According to DD-PBE0, a V_O with two trapped H atoms in a-InGaZnO4 quenched at 270 K/ps (Fermi energy set to the CBM, with respect to ½O2 and ½H2) (remark: a learned potential made the glass; not checked against measurements) has a standard deviation over sites of the formation energy (charge +2) of 0.57 eV and a standard deviation over sites of the formation energy (charge 0) of 0.73 eV.

At the HSE06 hybrid DFT level, H_i defect in amorphous In-Ga-Zn oxide, cation ratio In:Ga:Zn = 4:1:1 (Fermi energy at EC, chemical potential set by ½H2) (remark: a learned potential made the glass; not checked against measurements) shows a standard deviation over sites of the formation energy (charge +1) of 0.18 eV and a standard deviation over sites of the formation energy (charge -1, counting only the hydride at -1) of 0.29 eV.

According to HSE06 hybrid DFT, substitutional F at the O site in a-InGaZnO with In:Ga:Zn = 2:1:3 (Fermi energy set to the CBM, with respect to ½F2 and ½O2) (remark: a learned potential made the glass; not checked against measurements; some of its traps are shallow in r2SCAN, and may ionise in a larger cell) has a standard deviation over sites of the formation energy (charge -1) of 0.43 eV.

At the DD-PBE0 level, vacant O site in amorphous In–Ga–Zn oxide (In:Ga:Zn = 1:3:2) (Fermi energy at EC, chemical potential set by ½O2) (remark: a learned potential made the glass; not checked against measurements) shows a standard deviation over sites of the formation energy (charge +2) of 0.66 eV and a standard deviation over sites of the formation energy (charge 0) of 0.38 eV.

According to HSE06 (relaxed in HSE06), interstitial H in amorphous In-Ga-Zn oxide (In:Ga:Zn = 3:1:2) (Fermi level at the conduction band minimum, against ½H2) (remark: a learned potential made the glass; not checked against measurements) has a standard deviation over sites of the formation energy (charge +1) of 0.21 eV and a standard deviation over sites of the formation energy (charge -1, counting only the hydride at -1) of 0.32 eV.

At the r2SCAN meta-GGA level, substitutional N at the O site in a-InGaZnO with In:Ga:Zn = 10:1:1 (Fermi energy set to the CBM, with respect to ½N2 and ½O2) (remark: a learned potential made the glass; not checked against measurements, and a related check on crystals missed) shows a standard deviation over sites of the formation energy (charge +1) of 0.42 eV and a standard deviation over sites of the formation energy (charge -1) of 0.30 eV.

At the HISS level, oxygen vacancy in amorphous In2O3 (Fermi energy at EC, chemical potential set by ½O2) (remark: a learned potential made the glass; not checked against measurements; some of its traps are shallow in r2SCAN, and may ionise in a larger cell) shows a standard deviation over sites of the formation energy (charge 0) of 0.39 eV.

At the r2SCAN meta-GGA level, substitutional F at the O site in a-InGaZnO with In:Ga:Zn = 4:2:3 (Fermi energy set to the CBM, with respect to ½F2 and ½O2) (remark: a learned potential made the glass; not checked against measurements; some of its traps are shallow in r2SCAN, and may ionise in a larger cell) shows a standard deviation over sites of the formation energy (charge -1) of 0.43 eV.

At the HSE06 (relaxed in HSE06) level, the Cl_O defect in a-In-Zn-O (In/Zn = 1/2) (Fermi energy set to the CBM, with respect to ½Cl2 and ½O2) (remark: a learned potential made the glass; not checked against measurements; some of its traps are shallow in r2SCAN, and may ionise in a larger cell) shows a standard deviation over sites of the formation energy (charge -1) of 0.93 eV.

At the HSE06 hybrid DFT level, an O vacancy holding two H in amorphous In-Zn oxide (In:Zn = 5:1) (Fermi energy set to the CBM, with respect to ½O2 and ½H2) (remark: a learned potential made the glass; not checked against measurements) shows a standard deviation over sites of the formation energy (charge +2) of 0.36 eV and a standard deviation over sites of the formation energy (charge 0) of 0.40 eV.

According to HSE06 hybrid DFT, interstitial chlorine in amorphous indium gallium oxide (In:Ga = 3:1) (Fermi energy at EC, chemical potential set by ½Cl2) (remark: a learned potential made the glass; not checked against measurements) has a standard deviation over sites of the formation energy (charge -1) of 0.28 eV.

According to r2SCAN meta-GGA, substitutional Cl at the O site in a-InGaZnO with In:Ga:Zn = 2:1:1 (Fermi energy set to the CBM, with respect to ½Cl2 and ½O2) (remark: a learned potential made the glass; not checked against measurements) has a standard deviation over sites of the formation energy (charge +1) of 0.50 eV.

At the DD-PBE0 level, H_i defect in amorphous In-Ga-Zn oxide, cation ratio In:Ga:Zn = 2:2:1 (Fermi energy at EC, chemical potential set by ½H2) (remark: a learned potential made the glass; not checked against measurements) shows a standard deviation over sites of the formation energy (charge +1) of 0.25 eV and a standard deviation over sites of the formation energy (charge -1, counting only the hydride at -1) of 0.41 eV.

At the HSE06 hybrid DFT level, N on O's site in amorphous In-Ga-Zn oxide (In:Ga:Zn = 2:3:1) (Fermi level at the conduction band minimum, against ½N2 and ½O2) (remark: a learned potential made the glass; not checked against measurements, and a related check on crystals missed) shows a standard deviation over sites of the formation energy (charge +1) of 0.46 eV and a standard deviation over sites of the formation energy (charge -1) of 0.16 eV.

According to r2SCAN meta-GGA, interstitial chlorine in amorphous indium zinc oxide (In:Zn = 1:3) (Fermi energy at EC, chemical potential set by ½Cl2) (remark: a learned potential made the glass; not checked against measurements) has a standard deviation over sites of the formation energy (charge -1) of 0.22 eV.

According to r2SCAN meta-GGA, interstitial oxygen in amorphous indium zinc oxide (In:Zn = 2:1) (Fermi energy at EC, chemical potential set by ½O2) (remark: a learned potential made the glass; not checked against measurements, and a related check on crystals missed) has a standard deviation over sites of the formation energy (charge 0) of 0.19 eV and a standard deviation over sites of the formation energy (charge -2) of 0.21 eV.

At the DD-PBE0 level, interstitial hydrogen in amorphous indium zinc oxide (In:Zn = 1:1) (Fermi energy at EC, chemical potential set by ½H2) (remark: a learned potential made the glass; not checked against measurements) shows a standard deviation over sites of the formation energy (charge +1) of 0.18 eV.

According to HSE06 (relaxed in HSE06), interstitial hydrogen in amorphous indium gallium oxide (In:Ga = 1:2) (Fermi energy at EC, chemical potential set by ½H2) (remark: a learned potential made the glass; not checked against measurements; some of its traps are shallow in r2SCAN, and may ionise in a larger cell) has a standard deviation over sites of the formation energy (charge -1) of 0.40 eV.

At the r2SCAN meta-GGA level, interstitial hydrogen in amorphous gallium zinc oxide (Ga:Zn = 5:1) (Fermi energy at EC, chemical potential set by ½H2) (remark: a learned potential made the glass; not checked against measurements; some of its traps are shallow in r2SCAN, and may ionise in a larger cell) shows a standard deviation over sites of the formation energy (charge -1) of 0.29 eV.

At the HSE06 (relaxed in HSE06) level, oxygen vacancy in amorphous Ga2O3 (Fermi energy at EC, chemical potential set by ½O2) (remark: a learned potential made the glass; not checked against measurements) shows a standard deviation over sites of the formation energy (charge +2) of 0.75 eV and a standard deviation over sites of the formation energy (charge 0) of 0.36 eV.

According to DD-PBE0, a single H substituting for one O in amorphous Ga–Zn oxide of composition Ga:Zn = 1:1 (Fermi energy set to the CBM, with respect to ½O2 and ½H2) (remark: a learned potential made the glass; not checked against measurements; some of its traps are shallow in r2SCAN, and may ionise in a larger cell) has a standard deviation over sites of the formation energy (charge -1) of 0.43 eV.

According to HISS, interstitial fluorine in amorphous gallium zinc oxide (Ga:Zn = 1:5) (Fermi energy at EC, chemical potential set by ½F2) (remark: a learned potential made the glass; not checked against measurements) has a standard deviation over sites of the formation energy (charge -1) of 0.24 eV.

At the HISS level, an O vacancy holding one H in amorphous In-Ga oxide (In:Ga = 1:1) (Fermi level at the conduction band minimum, against ½O2 and ½H2) (remark: a learned potential made the glass; not checked against measurements) shows a standard deviation over sites of the formation energy (charge +1) of 0.46 eV.

According to DD-PBE0, vacant O site in amorphous In–Ga–Zn oxide (In:Ga:Zn = 1:3:6) (Fermi energy at EC, chemical potential set by ½O2) (remark: a learned potential made the glass; not checked against measurements) has a standard deviation over sites of the formation energy (charge +2) of 0.70 eV.

At the HSE06 (relaxed in HSE06) level, the F_O defect in a-In-Zn-O (In/Zn = 1/5) (Fermi energy set to the CBM, with respect to ½F2 and ½O2) (remark: a learned potential made the glass; not checked against measurements; some of its traps are shallow in r2SCAN, and may ionise in a larger cell) shows a standard deviation over sites of the formation energy (charge -1) of 0.54 eV.

At the HISS level, V_O containing one H in amorphous In_1Ga_2Zn_1O_x (Fermi energy set to the CBM, with respect to ½O2 and ½H2) (remark: a learned potential made the glass; not checked against measurements; some of its traps are shallow in r2SCAN, and may ionise in a larger cell) shows a standard deviation over sites of the formation energy (charge -1) of 0.54 eV.

At the HISS level, substitutional Cl at the O site in a-InGaZnO with In:Ga:Zn = 1:1:2 (Fermi energy set to the CBM, with respect to ½Cl2 and ½O2) (remark: a learned potential made the glass; not checked against measurements) shows a standard deviation over sites of the formation energy (charge +1) of 0.45 eV.

At the HSE06 (relaxed in HSE06) level, the F_O defect in a-In-Ga-O (In/Ga = 1/5) (Fermi energy set to the CBM, with respect to ½F2 and ½O2) (remark: a learned potential made the glass; not checked against measurements; some of its traps are shallow in r2SCAN, and may ionise in a larger cell) shows a standard deviation over sites of the formation energy (charge -1) of 0.37 eV.

According to r2SCAN meta-GGA, F on O's site in amorphous In-Ga-Zn oxide (In:Ga:Zn = 2:1:2) (Fermi level at the conduction band minimum, against ½F2 and ½O2) (remark: a learned potential made the glass; not checked against measurements; some sites trap no further electrons) has a standard deviation over sites of the formation energy (charge +1) of 0.31 eV.

At the HSE06 (relaxed in HSE06) level, F_i defect in amorphous In-Ga-Zn oxide, cation ratio In:Ga:Zn = 1:4:1 (Fermi energy at EC, chemical potential set by ½F2) (remark: a learned potential made the glass; not checked against measurements) shows a standard deviation over sites of the formation energy (charge -1) of 0.32 eV.

At the HSE06 hybrid DFT level, O vacancy in amorphous Ga–Zn–O with a cation ratio Ga:Zn of 2:1 (Fermi energy at EC, chemical potential set by ½O2) (remark: a learned potential made the glass; not checked against measurements) shows a standard deviation over sites of the formation energy (charge +2) of 0.70 eV and a standard deviation over sites of the formation energy (charge 0) of 0.33 eV.